First-principles data

the study of adsorption in HSE06+D4 (starting from r2SCAN's structures) predicts that the (100) surface plane of AlAgGeS₄ (I4̄) (slab: large) has an adsorption energy of CO by HSE06+D4 of -0.77 eV.

the study of adsorption in HSE06+D4 (starting from r2SCAN's structures) predicts that the (110) surface plane of Zn₇CdSe₈ (F4̄3m) (remark: on one of two sides that nearly tie) has an adsorption energy of CO by HSE06+D4 of -0.40 eV.

the study of adsorption in HSE06+D4 (starting from r2SCAN+rVV10's structures) gives the (010) surface plane of Zn₂CdTe₃ (Cc) an adsorption energy of CO by HSE06+D4 of -0.33 eV.

the study of adsorption in HSE06+D4 (starting from r2SCAN+rVV10's structures) predicts that the (31-2) surface of SbSe2 (C2/m) has an adsorption energy of CO by HSE06+D4 of -0.24 eV.

the study of adsorption in HSE06+D4 (starting from r2SCAN's structures) predicts that the (0001) surface of Nb6In3C4 (P-6m2) has an adsorption energy of CO by HSE06+D4 of -0.10 eV.

the study of adsorption in HSE06+D4 (starting from r2SCAN's structures) predicts that the (110) surface plane of chalcopyrite ZnSiAs₂ (I4̄2d) (slab: large) has an adsorption energy of CO by HSE06+D4 of -0.49 eV.

the study of adsorption in HSE06+D4 (starting from r2SCAN's structures) predicts that the (0001) surface plane of HfMnO₃ (R3̄) (slab: large) has an adsorption energy of CO by HSE06+D4 of -0.41 eV.

the study of adsorption in HSE06+D4 (starting from r2SCAN+rVV10's structures) gives the (001) surface plane of GaCuGeTe₄ (I4̄) (slab: large) an adsorption energy of CO by HSE06+D4 of -0.23 eV.

the study of adsorption in HSE06+D4 (starting from r2SCAN's structures) gives the (001) surface plane of α-ZnP₂ an adsorption energy of CO by HSE06+D4 of -0.47 eV.

the study of adsorption in HSE06+D4 (starting from r2SCAN's structures) gives the (102) surface plane of CoZn₃Se₄ (I4̄2m) (slab: large) an adsorption energy of CO by HSE06+D4 of -0.88 eV.

the study of adsorption in HSE06+D4 (starting from r2SCAN's structures) predicts that the (010) surface plane of TiSmO₂N (Pc) has an adsorption energy of CO by HSE06+D4 of -1.29 eV.

the study of adsorption in HSE06+D4 (starting from r2SCAN's structures) predicts that the (0001) surface plane of ilmenite-type VCuO₃ (R3̄) has an adsorption energy of CO by HSE06+D4 of -1.20 eV, an adsorption energy of H2O by HSE06+D4 of -0.66 eV and an adsorption energy of CO less that of H2O by HSE06+D4 of -0.54 eV.

the study of adsorption in HSE06+D4 (starting from r2SCAN+rVV10's structures) gives the (001) surface plane of ReBr₄ (C2/m) an adsorption energy of CO by HSE06+D4 of -0.11 eV.

the study of adsorption in HSE06+D4 (starting from r2SCAN's structures) predicts that the (001) surface plane of Zr₁₈Sc₉K₈O₁₈N₁₈ (Cm) has an adsorption energy of CO by HSE06+D4 of -0.40 eV.

the study of adsorption in HSE06+D4 (starting from r2SCAN's structures) gives the (001) surface plane of Sc₂Ba₃O₆ (I4/mmm) (slab: large) an adsorption energy of CO by HSE06+D4 of -0.49 eV.

the study of adsorption in HSE06+D4 (starting from r2SCAN+rVV10's structures) gives the (010) surface plane of MoAg₂O₄ (Pnma) (slab: large) an adsorption energy of CO by HSE06+D4 of -0.84 eV, an adsorption energy of H2O by HSE06+D4 of -0.63 eV and an adsorption energy of CO less that of H2O by HSE06+D4 of -0.21 eV.

the study of adsorption in HSE06+D4 (starting from r2SCAN's structures) gives the (100) surface plane of AgBaNaSiO₄ (I4̄) (slab: large) an adsorption energy of CO by HSE06+D4 of -0.82 eV.

the study of adsorption in HSE06+D4 (starting from r2SCAN+rVV10's structures) gives the (110) surface plane of ScSbSe₃ (C2/c) (slab: large) an adsorption energy of CO by HSE06+D4 of -0.67 eV.

the study of adsorption in HSE06+D4 (starting from r2SCAN+rVV10's structures) predicts that the (010) surface plane of TiMgAc₂S₆ (P2₁/c) (slab: large) has an adsorption energy of CO by HSE06+D4 of -0.65 eV.

the study of adsorption in HSE06+D4 (starting from r2SCAN's structures) predicts that the (410) surface of BaAgCuSe2 (Pnma) (slab: large) has an adsorption energy of CO by HSE06+D4 of -0.69 eV.

the study of adsorption in HSE06+D4 (starting from r2SCAN+rVV10's structures) predicts that the (100) surface plane of Sc₃TlS₅ (C2/m) has an adsorption energy of CO by HSE06+D4 of -0.72 eV.

the study of adsorption in HSE06+D4 (starting from r2SCAN+rVV10's structures) predicts that the (001) surface plane of CoPSe (Pbca) (slab: large) has an adsorption energy of CO by HSE06+D4 of -1.55 eV.

the study of adsorption in HSE06+D4 (starting from r2SCAN+rVV10's structures) predicts that the (101̄1) surface plane of ReCu₂Cl₆ (P321) (slab: large) has an adsorption energy of CO by HSE06+D4 of -0.88 eV.

the study of adsorption in HSE06+D4 (starting from r2SCAN's structures) gives the (112̄0) surface plane of CuNaSe (P6₃/mmc) an adsorption energy of CO by HSE06+D4 of -0.81 eV.